DFT results

InGaZnO4 (P2/m), Zn on In's site, with its cations ordered, on the In site with 6 O neighbours at a mean 2.19 Å, net spin 2 μB at charge +1 and 1 μB at charge 0 | DD-r2SCAN (remark: from an extrapolated curve; such barriers missed their lab check, and real ones can be far lower) | E_b,n (classical, CC diagram, q = +1 before capture): 0.73 eV | Marcus activation energy for electron capture by the defect in charge state +1: 1.11 eV | classical activation energy for hole capture at charge 0, from the CC diagram: 0.01 eV | ΔE_b for h⁺ capture (Marcus), initial charge state 0: 0.05 eV